DFT results

crystal; case; theory; remark; result
Si(111), with one F on each top Si atom; "etch step (*Si)SiF3 + F2(g) → *SiF + SiF4(g) (F2 breaking the last Si-Si back bond; once the site has reacted with 2 F2), 1.15 nm² cell"; r2SCAN+rVV10; "this method missed its lab check on barriers; a higher saddle may lie on the way; a lower path may exist; an adsorbed atom starts beneath the surface; other bonds change too; the etchant has already bound at the start; the saddle may be that of another motion"; "Ea (relative to an intermediate) 1.46 eV; ETS − E_separated reactants 0.02 eV"
amorphous InGaZnO4 generated with a cooling rate of 270 K/ps; O atom (bonded to 2 In and 1 Zn at 1.87 to 2.15 Å), pristine structure from quench run 5; r2SCAN with semicore states; "such values missed their lab check; a learned potential made the glass"; ¹⁷O quadrupolar coupling constant C_Q 2.68 MHz